According to a mean-field microkinetic model on optB88-vdW//rev-vdW-DF2 (worse than guessing on published processes), thermal ALD of Rh on Rh(100) from Rh(hfac)(CO)2, then NH3 (doses: 10 Pa for 2 s then 100 Pa for 10 s, with 5 s purges, hfac: hexafluoroacetylacetonate) (remark: this model missed its lab check; the model has no sink for the precursor's carbon, so any that stays limits growth; saturation is unsure, as dense layers rebuild the surface; no growth of Rh, with solid C favoured; that may be false, as this functional puts deposition too far uphill) has a net areal density of Rh atoms added per cycle at 100 °C of 0.012 atoms/nm², a net areal density of Rh atoms added per cycle at 200 °C of 0.00 atoms/nm² and a net areal density of Rh atoms added per cycle at 300 °C of 0.00 atoms/nm².